{"compound": "(101) Nb4WSi3 surface", "space_group": "I4/mcm, No. 140", "system": "11.2-Å-thick slab", "method": "HISS", "density of states within about 0.2 eV of the Fermi level [states/eV per atom]": 0.338}
{"compound": "Sn3Br2I4", "space_group": "P-3m1, No. 164", "system": "Ag substitutional on Sn (next to 3 Br and 3 I), 1 out of 12", "method": "rVV10", "lattice constant a [Å]": 4.431, "lattice constant c [Å]": 20.21, "mean distance from the doped site to its 6 nearest neighbours [Å]": 3.028, "change in volume per atom [%]": -2.476}
{"compound": "Sb3Se4", "system": "neutral Se monovacancy (6-fold site) in a sheet, 28-atom simulation cell, Sb-rich chemical potentials", "method": "PET-OMat-S (machine-learned potential)", "defect formation energy [eV]": -0.51}
{"compound": "Hg3ZrS2Cl6", "space_group": "P21/c", "system": "neutral Zr vacancy, 48-atom cell", "method": "DFT (PBEsol)", "remark": "doubtful: the cell, or its vacuum, may be too small for this result", "mean outward shift of the defect site's first shell of neighbours [Å]": 0.235, "largest shift of a host atom [Å]": 0.862}
{"compound": "Sc3Ag2Ga4", "space_group": "C2/m", "system": "(001) surface, 21.8 Å film", "method": "DFT (r2SCAN)", "surface energy [J/m2]": 1.14}
{"compound": "Ti6IrBi", "space_group": "Pm-3", "method": "N12", "density of states within about 0.4 eV of the Fermi level [states/eV per atom]": 1.313}
{"compound": "GeTe2", "space_group": "I-42d", "system": "(110) surface, 12.4 Å film", "method": "hybrid DFT (HSE06)", "ionization energy [eV]": 5.34}
{"compound": "(010) AgCd2GaSe4 surface", "space_group": "Cm, No. 8", "system": "6.3-Å-thick slab", "method": "PBEsol+D3(BJ)", "ionization energy [eV]": 5.28}
{"compound": "La6NSe3S2", "space_group": "C2/m, No. 12", "method": "PET-OMAD-S (machine-learned potential)", "volume [Å³/atom]": 24.9}
{"compound": "Ta2Si", "space_group": "I4/mcm", "system": "K substituting for Ta, 1 in 16", "method": "hybrid DFT (HSE06)", "density of states within about 0.4 eV of the Fermi level [states/eV per atom]": 0.413}
{"compound": "BaMoF6", "system": "(11-20) surface slab, roughly 11 angstroms thick, using the ordered phase's crystallographic axes, outermost fluorine atoms replaced by chlorine", "method": "DFT (r2SCAN)", "ionization energy [eV]": 6.46}
{"compound": "Cu4ZnSn", "space_group": "F-43m", "method": "DFT (r2SCAN)", "lattice constant a [Å]": 6.911}
{"compound": "HfPdZn4", "space_group": "P4/mmm, No. 123", "system": "neutral Zn monovacancy (13-fold site), 24-atom supercell, referenced to the pure elements", "method": "r²SCAN+SOC", "defect formation energy [eV]": 1.37}
{"compound": "Zr2Al2Si2C5", "space_group": "R-3m, No. 166", "system": "B substitutional on C (4-fold site), 1 out of 15", "method": "DFT (r2SCAN)", "lattice constant a [Å]": 3.293, "lattice constant c [Å]": 40.80, "mean distance from the doped site to its 4 nearest neighbours [Å]": 1.933, "change in volume per atom [%]": 1.227}
{"compound": "V", "space_group": "Im-3m", "system": "(001) surface, 5.9 Å film", "method": "DFT (PBEsol)", "net moment [μB/atom]": 0.36}
{"compound": "(101) Ir3Ga2Al surface", "space_group": "P4/mmm, No. 123", "system": "8.6-Å-thick slab", "method": "HSEsol", "remark": "doubtful: it includes the strain energy of another functional's geometry", "surface energy [J/m2]": 2.46}
{"compound": "Hf2ZrS2Se4", "space_group": "C2/m, No. 12", "method": "GLLB-SC", "remark": "doubtful", "mean electron mass [m_e]": 0.55}
{"compound": "Pt2NiAl3", "space_group": "R3m, No. 160", "system": "Ga substitutional on Al (site 2 of 3), with 8.33% gallium", "method": "DFT (r2SCAN)", "density of states within about 0.4 eV of the Fermi level [states/eV per atom]": 0.474}
{"compound": "La3B2N4", "space_group": "Immm, No. 71", "method": "hybrid DFT (HSE06)", "density of states within about 0.2 eV of the Fermi level [states/eV per atom]": 0.096}
{"compound": "NbSeI3", "space_group": "C2/c, No. 15", "system": "As substitutional on Se, 1 out of 8", "method": "r²SCAN+D3(BJ)", "net spin moment of the cell [μB]": 1, "largest spin moment on one atom [μB]": 0.360}
{"compound": "(010) InAl3Sb4 surface", "space_group": "Cm, No. 8", "system": "8.9-Å-thick slab", "method": "hybrid DFT (HSE06)", "calculated band gap [eV]": 1.34}
{"compound": "(11-20) HfNb2VN4 surface", "space_group": "P3m1, No. 156", "system": "4.4-Å-thick slab", "method": "hybrid DFT (HSE06)", "calculated band gap [eV]": 0.00}
{"compound": "YBiS", "space_group": "P4/nmm, No. 129", "method": "DFT (r2SCAN)", "calculated band gap [eV]": 0.00}
{"compound": "Al2InGaTeSeS2", "space_group": "Pm, No. 6", "method": "DFT (PBEsol)", "volume [Å³/atom]": 26.9}